interstitial H in amorphous In-Ga oxide (In:Ga = 3:1), mean over sites
functional: HSE06 (relaxed in HSE06)
remark: a learned potential made the glass; not checked against measurements; in r2SCAN it would probably ionise first at some sites
lowest single-jump barrier, M–H → M′–H, charge -1: 0.76 eV

In-Ga-Zn oxide (amorphous, 2:1:1 metal atomic ratio), Zn atom (neighbours O at 1.98, 2.00, 2.11, 2.14 and 2.24 Å; nearest metal Ga at 2.85 Å; 2.56 Å from the defect) at interstitial H (charge +1; as a hydroxyl; nearest metals Ga at 2.4 Å, In at 2.5 Å, Zn at 2.6 Å, In at 2.6 Å and Zn at 3.0 Å)
functional: r2SCAN ΔSCF
remark: not checked against measurements; a learned potential made the glass; without the cell's charged background, about 0.2 eV higher per unit of positive charge
zinc 2p core-level binding energy minus its mean value in the film without defects: 0.15 eV